Crystal	Space group	Case	Method	Remark	Result
ScZn3	P63/mmc	on the lattice of TiZn3	DFT-PBEsol	-	electronic density of states near the Fermi level (within about 0.2 eV) 0.490 states/eV per atom
NiLiP	No. 129	on the lattice of RhNiP	DFT-PBEsol	-	electronic density of states near the Fermi level (within about 0.2 eV) 0.659 states/eV per atom; orientationally averaged unscreened plasma frequency 5.328 eV; basal-plane Drude plasma energy ħω_p 5.512 eV; c-axis Drude plasma frequency 4.938 eV; bulk resistivity × MFP, directional mean 7.894 10⁻¹⁶ Ω m²; basal-plane ρλ 7.029 10⁻¹⁶ Ω m²
Sc₂N	No. 186	+3.6% biaxial strain in the (11-20) plane	DFT-HSE06	-	electronic density of states near the Fermi level (within about 0.2 eV) 0.564 states/eV per atom; energy relative to the unstrained structure 28.51 meV per atom; average of the two in-plane principal stresses (tension taken as positive) 7.498 GPa
Ba2Cu2CoO2Se2	I4/mmm	-	DFT-r2SCAN	doubtful: the run may have ended in a false, metastable or unconverged electronic or spin state	electronic density of states near the Fermi level (within about 0.2 eV) 0.256 states/eV per atom; spin polarization ratio near the Fermi energy -70.45 %; maximum spin magnetic moment on a single atom 2.387 μ_B
In₂Cu₃Ti	No. 123	-	AM05	-	electronic density of states near the Fermi level (within about 0.2 eV) 0.489 states/eV per atom; spin polarization ratio near the Fermi energy 2.91 %; maximum spin magnetic moment on a single atom 0.484 μ_B
SnGe2	Imm2	-	optB88-vdW	-	electronic density of states near the Fermi level (within about 0.2 eV) 0.078 states/eV per atom
CuCoRuW	No. 47	-	MS-B86bl	-	electronic density of states near the Fermi level (within about 0.2 eV) 0.485 states/eV per atom; avg. Fermi velocity vF 3.289 10⁵ m/s
IrGe	No. 194	-	DFT (LDA)	-	electronic density of states near the Fermi level (within about 0.2 eV) 0.351 states/eV per atom; avg. Fermi velocity vF 8.476 10⁵ m/s; modulus of rigidity (Hill average) 76.21 GPa; Hill-averaged Young's modulus 205.1 GPa; C11 265.7 GPa; C12 193.5 GPa